First-principles data

Sr$_4$SbS$_2$ [Cmcm] / r2SCAN+rVV10 shifted to the HSE06 gap / RI at 589 nm (along a) 2.71 / refractive index along the b axis at 589 nm 2.41 / n (E ∥ c, λ = 589 nm) 2.45
DyLi$_2$IO$_6$ [R-3] / r2SCAN shifted to the HSE06 gap / refractive index perpendicular to the c axis at 589 nm 1.83 / n (E ∥ c, λ = 589 nm) 1.86
Sn$_2$USrS$_6$ [R3] / r2SCAN+rVV10 shifted to the HSE06 gap / refractive index perpendicular to the c axis at 589 nm 2.78 / n (E ∥ c, λ = 589 nm) 2.17
MgSrCs$_2$As$_2$ [P-4m2] / r2SCAN+rVV10 shifted to the HSE06 gap / refractive index perpendicular to the c axis at 589 nm 3.01 / n (E ∥ c, λ = 589 nm) 2.97
CuGeIrS$_4$ [Imma] / r2SCAN shifted to the HSE06 gap / RI at 589 nm (along a) 3.63 / refractive index along the b axis at 589 nm 3.91 / n (E ∥ c, λ = 589 nm) 3.71
MnTlIO$_6$ [P312] / r2SCAN shifted to the HSE06 gap / refractive index perpendicular to the c axis at 589 nm 2.25 / n (E ∥ c, λ = 589 nm) 2.15
Tl$_2$KSbCl$_6$ [R3] / r2SCAN+rVV10 shifted to the HSE06 gap / refractive index perpendicular to the c axis at 589 nm 2.04 / n (E ∥ c, λ = 589 nm) 2.00
MnBa$_2$O$_4$ [Pnma] / r2SCAN+U shifted to the HSE06 gap / RI at 589 nm (along a) 2.12 / refractive index along the b axis at 589 nm 2.09 / n (E ∥ c, λ = 589 nm) 2.00
HfAgCsCl$_6$ [P-31c] / r2SCAN+rVV10 shifted to the HSE06 gap / refractive index perpendicular to the c axis at 589 nm 1.73 / n (E ∥ c, λ = 589 nm) 1.71
Bi$_3$PS$_3$ [P2$_1$/m] / r2SCAN+rVV10 shifted to the HSE06 gap / refractive index along the b axis at 589 nm 5.01 / refractive index nearly perpendicular to (100) at a wavelength of 589 nm 5.40 / refractive index at 589 nm at 5° to the c axis 5.00
ReI$_3$ [P2$_1$/m] / r2SCAN+rVV10 shifted to the HSE06 gap / n(589 nm) at 25° from the a axis 2.71 / refractive index at 589 nm at 45° to the c axis 3.24 / refractive index along the b axis at 589 nm 3.29
C$_7$H$_8$ClN$_3$O$_4$ [Cc] / r2SCAN+rVV10 shifted to the HSE06 gap / refractive index at 589 nm at 15° to the c axis 1.66 / refractive index along the b axis at 589 nm 2.03 / n(589 nm) at 28° from the a axis 2.07
Li2(NH3BH3)(BH4)2 [Pnma] / r2SCAN shifted to the HSE06 gap / RI at 589 nm (along a) 1.59 / refractive index along the b axis at 589 nm 1.59 / n (E ∥ c, λ = 589 nm) 1.58
SbOF$_3$ [P4$_2$/mnm] / r2SCAN+rVV10 shifted to the HSE06 gap / refractive index perpendicular to the c axis at 589 nm 1.60 / n (E ∥ c, λ = 589 nm) 1.67
TlSb(SO4)2 [P-3] / r2SCAN shifted to the HSE06 gap / refractive index perpendicular to the c axis at 589 nm 1.86 / n (E ∥ c, λ = 589 nm) 1.89
SbP$_4$O$_{12}$ [C2/c] / r2SCAN shifted to the HSE06 gap / n(589 nm, E nearly ⊥ ac) 1.79 / refractive index at 589 nm at 6° to the c axis 1.82 / refractive index nearly perpendicular to (100) at a wavelength of 589 nm 1.86
C14H19N7 [P-1] / r2SCAN+rVV10 shifted to the HSE06 gap / 589 nm refractive index along an indicatrix axis inclined at 41° to b 1.67 / n(589 nm) at 33° from the a axis 1.70 / refractive index at 589 nm at 39° to the c axis 1.72
NbGa$_{11}$La$_6$O$_{28}$ [C2] / r2SCAN shifted to the HSE06 gap / refractive index n at 589 nm for polarisation normal to (100) 1.94 / refractive index along the b axis at 589 nm 1.94 / n (E ∥ c, λ = 589 nm) 1.97
TlAgHfS3 [P21/m] / r2SCAN shifted to the HSE06 gap / n(589 nm) at 6° from the a axis 2.91 / refractive index along the b axis at 589 nm 3.07 / n(589 nm) nearly ⊥ ab 3.10
CsGd2CuS4 [Cmcm] / r2SCAN+rVV10 shifted to the HSE06 gap / RI at 589 nm (along a) 2.61 / refractive index along the b axis at 589 nm 2.49 / n (E ∥ c, λ = 589 nm) 2.69
AlPdKF$_6$ [P312] / r2SCAN shifted to the HSE06 gap / refractive index perpendicular to the c axis at 589 nm 1.47 / n (E ∥ c, λ = 589 nm) 1.42
Mg2MnPuO6 [R3] / r2SCAN+U shifted to the HSE06 gap / refractive index perpendicular to the c axis at 589 nm 2.59 / n (E ∥ c, λ = 589 nm) 2.75
CaNa$_4$P$_2$ [R-3m] / r2SCAN shifted to the HSE06 gap / refractive index perpendicular to the c axis at 589 nm 3.12 / n (E ∥ c, λ = 589 nm) 3.19
AlInMnS$_4$ [Imma] / r2SCAN shifted to the HSE06 gap / RI at 589 nm (along a) 2.57 / refractive index along the b axis at 589 nm 2.60 / n (E ∥ c, λ = 589 nm) 2.59